Formula	System	Theory	Remark	Computed bandgap energy (counting any defect levels) [eV]
polar orthorhombic ZrO₂ (space group 29) with a cation-site Si fraction of 6.25%	(111) film at 0% biaxial strain, one quasi-random Zr30Si2O64 cell	r²SCAN	not checked against measurements; the polar phase is strongly distorted	4.32